First-principles data

- clean β-Si3N4(0001) slab, surface Si atom (bonded to 3 N and H; 0.3 Å below the adsorbate-free surface's top heavy atom) beside intact adsorbed GeH4, areal coverage of 0.67 per square nanometer: HSE06 ΔSCF on r2SCAN+rVV10 geometries (remark: its lab check passed, but had no case like this; the surface is metastable, as it has a lower form; at best metastable, as a reacted form is lower) Si 2p3/2 core ionization energy (relative to the vacuum level of the surface with no adsorbate, calibrated using one experimental peak) 106.96 eV, binding energy offset of the silicon 2p3/2 photoemission peak from the substrate's own peak 0.15 eV
- a-GaZnO (Ga:Zn = 1:2), Ga atom (with a share of the trapped electrons; neighbours O at 1.83, 1.91 and 1.91 Å; nearest metal Ga at 2.52 Å; 1.5 Å from the defect) at an O vacancy with one H 2.8 Å away (charge -1; as H on metal; the missing O was bonded to 3 Ga; the metals nearest to the vacant site are Ga at 1.5 Å, Ga at 1.6 Å, Ga at 2.5 Å, Zn at 3.3 Å and Zn at 3.7 Å): r2SCAN ΔSCF (remark: not checked against measurements; a learned potential made the glass; metals trap two of the electrons, and in HSE06 such forms are almost never as stable as charge +1; without the cell's charged background, about 0.2 eV higher per unit of positive charge) Ga 2p XPS binding energy shift vs. the mean over Ga atoms in the defect-free film -0.32 eV
- reaction RuCl2(CO)3* + H* → RuCl(CO)3* + HCl* on Ru/Si-terminated CsCl-type RuSi(110) precovered with 10.3 H per nm², periodic surface cell of 0.97 square nanometres: optB88-vdW//rev-vdW-DF2 (remark: the same calculation in rev-vdW-DF2 missed its lab check on clean surfaces' barriers; an adsorbed state may be short-lived) barrier height from the separately adsorbed reactants 1.22 eV
- ordered Hf0.5Zr0.5O2 [Pc], point defect Fe_Hf, total magnetization (μB): 4 for q = +2, 5 for q = +1, metastable minimum for q = +2: HSE06 + one-dimensional multiphonon theory (remark: the same atoms are lower as another defect; may be a broken-symmetry spin state; the spin is unsure; the host also self-traps holes; such values missed their lab check badly, and real capture can be far faster) direct multiphonon hole capture cross-section at 300 K, charge state +1 1.2e-17 cm², direct multiphonon hole capture cross-section at 150 K, charge state +1 6.3e-19 cm², direct multiphonon hole capture cross-section at 450 K, charge state +1 4.8e-17 cm², hole capture coefficient C_p at 300 K by direct multiphonon capture, initial charge state +1 8.7e-11 cm³/s, thermal activation energy of σ_p near 300 K, hole capture by the defect in charge state +1 0.10 eV
- entrance-channel complex of the protolysis Ga(CH3)3(g) + (CH3)3CNH2(g) → Ga((CH3)3CNH)(CH3)2(g) + CH4(g), singlet state: ωB97X-D3(BJ) relative entropy at 298 K and 1 bar (vs. separated reactants) -174.8 J/(mol K), q_Hirshfeld (first reactant fragment) -0.29 e
- atomic H adsorbate on the Si termination of NiSi2(111) after preadsorption of Cl to an areal density of 7.8 atoms/nm², periodic surface cell of 1.15 square nanometres: optB88-vdW//rev-vdW-DF2 (remark: the same calculation in rev-vdW-DF2 missed its lab check on clean surfaces) E_f [reference species: H2(g)] 0.17 eV, adsorption energy difference from the bare surface (positive if weaker) 0.47 eV
- amorphous indium gallium zinc oxide with an atomic ratio of In:Ga:Zn = 3:1:1, Zn atom (bonded to 4 O; 3.63 Å from the defect) at an O vacancy holding one H (charge -1; as H on metal; the missing O was bonded to 2 In, 1 Ga and 1 Zn; nearest metals Zn at 2.0 Å, Ga at 2.1 Å, In at 2.3 Å, In at 2.5 Å and In at 3.2 Å): DFT (r2SCAN) (remark: not checked against measurements; a learned potential made the glass; it may ionize in a larger cell; metals trap two of the electrons, and in HSE06 such forms are almost never as stable as charge +1; without the cell's charged background, about 0.2 eV higher per unit of positive charge; with the core hole its sign may differ) Zn 1s binding energy shift in the initial-state approximation, relative to the Zn mean in the pristine film -0.40 eV, initial-state zinc 1s core-electron binding energy minus that of the same atom without the defect 0.10 eV
- SiHCl3(ads) → SiHCl2(ads) + Cl(ads) on Si-terminated Mo3Si(110), CO-precovered at 3.0 nm⁻², periodic surface cell of 1.35 square nanometres: rev-vdW-DF2 (remark: DFT didn't follow the whole path) r(Cl···Si) of the scissile bond in the transition structure 2.05 Å, ν‡ (magnitude of the imaginary frequency, fixed slab) 73 cm^-1, Bader charge on the adsorbate in the transition state (net) -0.05 e, zero-point energy contribution to the forward activation barrier 0.00 eV
- amorphous In-Ga-Zn oxide (In:Ga:Zn = 1:2:1), O atom (neighbours Ga at 1.82 Å (which has 4 O), Ga at 1.87 Å (4 O), In at 2.27 Å (6 O); 2.66 Å from the defect) at an O vacancy (charge +2; the missing O was bonded to 2 Ga and 1 Zn; nearest metals Ga at 2.5 Å, Zn at 2.7 Å, Ga at 2.7 Å, Ga at 2.9 Å and Ga at 3.1 Å), 1 eV broadening, energy scale calibrated to ZnO's measured peak: LAK with a full core hole on r2SCAN geometries (remark: not checked against measurements; a learned potential made the glass) O K-edge σ_abs at peak 1 of 2 1.19 Mb, absolute height of the 2nd of 2 peaks in the oxygen K-edge absorption spectrum 0.93 Mb
- bare Re(0001) surface, surface Re atom (bonded to 9 Re, and to Si of the adsorbate; level with the adsorbate-free surface's top heavy atom; one of 2 alike) beside the adsorbed product of the step SiMe3(NMe2) → SiMe3* + NMe2*, areal coverage of 0.95 per square nanometer: r2SCAN on r2SCAN+rVV10 geometries (remark: the product may have lower forms) net Bader charge of the rhenium atom in the ground state -0.10 e, final-state partial charge on Re from Bader analysis, including the charge of the core hole -0.59 e, spread of the Re 4f7/2 initial-state shifts across like atoms (highest minus lowest) 0.13 eV
- Mo segregated to a substitutional site at the Σ5 (210)[001] STGB in fcc Cu, uniaxial tensile strain along the GB normal at 0 K with fixed transverse dimensions, one molybdenum atom per 0.14 nm² of GB, bicrystal of 30 sites, 3.6 Å wide at its narrowest, 12 Å between GBs: RPBE (remark: not checked against measurements; usually a few % past an instability) theoretical strength σ_th (maximum normal stress in tension) 16.7 GPa
- a-InGaO (In:Ga = 2:1), O atom (bonded to 3 In and 1 Ga; 2.85 Å from the defect) at an O vacancy holding one H (charge +1; as H on metal; the missing O was bonded to 2 In and 2 Ga; nearest metals Ga at 1.8 Å, In at 2.2 Å, Ga at 2.3 Å, In at 2.4 Å and Ga at 3.4 Å): DFT (r2SCAN) (remark: not checked against measurements; a learned potential made the glass; the structure isn't a minimum in HSE06; without the cell's charged background, about 0.2 eV higher per unit of positive charge; with the core hole its sign may differ) O 1s binding energy shift in the initial-state approximation, relative to the O mean in the pristine film 0.60 eV, initial-state oxygen 1s core-electron binding energy minus that of the same atom without the defect 0.29 eV